## GaLi₂PTe(1 1 0) (space group P4/mmm), film 10.2 angstroms in thickness
PBE results
average distance from each atom to its closest neighbor: 2.541 Å
extent of the slab's atomic coordinates along the surface normal: 7.877 Å
shortest interatomic contact: 2.393 Å

## Ir₂Sr₃O₇ (space group Ccce), point defect V_O⁰ (site 1 of 3), 48-atom supercell
r2SCAN results
largest host-atom relaxation distance: 0.317 Å

## Li (space group Fm-3m)
MACE-MPA-0 (machine-learned potential) results
arithmetic mean of the Voigt and Reuss shear moduli: 3.91 GPa
Young's modulus (Voigt–Reuss–Hill average): 10.65 GPa
elastic stiffness constant C11: 13.29 GPa
elastic stiffness constant C12: 12.69 GPa
elastic stiffness constant C44: 11.62 GPa
Poisson's ratio (Hill): 0.362
experiment: Li (Im-3m): shear modulus = 4.22 GPa; Li (bcc, Im-3m): Poisson's ratio = 0.362 (298 K, annealed); Li (phase not stated): Young's modulus = 11.5 GPa (83 K, low reliability)

## Ti₂GeSi₃(1 0 0) (space group C2), film 6.3 angstroms in thickness
r2SCAN results
vacuum work function: 4.25 eV

## NiCoV₂Si₂ (space group P4̄m2), point defect Coᵢ⁰, 24-atom supercell
PBE results
largest host-atom relaxation distance: 0.091 Å

## Ni12Ge2AlSi (space group I4/mmm)
PBE results
ΔHf: -0.37 eV per atom

## RhRu₅ (space group Pmm2), point defect Pt_Ru (site 4 of 7), 10% Pt substitution
PBEsol results
mean density of states in a window of roughly ±0.4 eV centred on EF: 1.005 states/eV per atom

## SnVSe₄, atomically thin sheet
PBE results
remark: doubtful: the average over energy may be far from the value at the Fermi level itself, and can even change the other way
mean density of states in a window of roughly ±0.4 eV centred on EF: 0.491 states/eV per atom

## Ga₃Ru (space group P4₂/mnm), point defect V_Ru⁰, Ru-rich limit, 32-atom supercell
LDA results
ΔEf: 3.15 eV

## skippenite (Bi2Se2Te) (space group R-3m), sheet, 3 layers
LAK results
EA: 4.56 eV

## Cs4Sb3P3 (space group Cm)
PBE results
average volume per atom: 45.7 Å3/atom

## NiMoSi, (110) surface slab, approximately 10 Å thick, indexed in the ordered unit cell, with Nb on the outermost Mo sites
r2SCAN results
mean density of states in a window of roughly ±0.2 eV centred on EF: 0.612 states/eV per atom
spin polarisation in the vicinity of the Fermi level: 45.89 %
largest on-site spin moment: 1.099 μ_B

## Hg₇Rb₂ (space group P3̄m1), point defect Ba_Rb, 25% Ba substitution
RPBE+D3 results
mean density of states in a window of roughly ±0.4 eV centred on EF: 0.421 states/eV per atom

## AlAg (space group P2/m), point defect Au_Ag (next to 10 Ag and 2 Al), 1 in every 16 substituted
PBE results
substitution energy: -0.27 eV

## SnGe(101̄0) (space group P6₃mc), hydrogen-terminated film, 7.5 Å thick
r2SCAN results
distance between the slab's top and bottom atomic planes, not counting H: 4.908 Å
smallest separation between two non-hydrogen atoms: 2.632 Å

## SnZrBa₂O₆ (space group P4/mmm), point defect V_O⁰ (next to 2 Zr), 30-atom supercell
PBE results
mean radial displacement of the defect's first coordination shell (positive outward): 0.025 Å
largest host-atom relaxation distance: 0.053 Å

## MoWS₂Se₂ (space group Cm), atomically thin sheet, layer count 1
PBE+D3(BJ) results
EA: 3.75 eV

## Sn₃STe₂ (space group P3̄m1), point defect V_Te⁰, 24-atom supercell, elemental reference states
PBEsol results
remark: doubtful
ΔEf: 1.98 eV

## SnPb₄Se₄Te (space group R3m)
PET-OMat-S (machine-learned potential) results
bulk modulus K: 39 GPa

## 4H-metallic silver(0001) (space group P6₃/mmc), film 7.2 angstroms in thickness
PBEsol results
remark: doubtful: it includes the strain energy of another functional's geometry
specific surface energy: 0.97 J/m²
experiment: Ag (Fm-3m): mean surface energy = 1.13 J/m² (solid-vapor)

## MoTaN₂ (space group P3̄m1)
PBEsol results
length of lattice vector a: 2.864 Å
lattice parameter c: 5.731 Å
density ρ: 12.44 g/cc
average distance from each atom to its closest neighbor: 2.183 Å
shortest interatomic contact: 2.179 Å

## Cu₂Mg Laves phase, point defect Zn_Cu, 1 in every 16 substituted
SevenNet-l3i5 (machine-learned potential) results
substitution energy: -0.31 eV

## FeScCl₆ (space group R3)
LDA results
remark: doubtful
reciprocal of the direction-averaged inverse hole effective mass: 3.429 m_e

## FeSi-type BeAu, point defect V_Au⁰, 32-atom supercell
PBEsol results
mean density of states in a window of roughly ±0.4 eV centred on EF: 0.266 states/eV per atom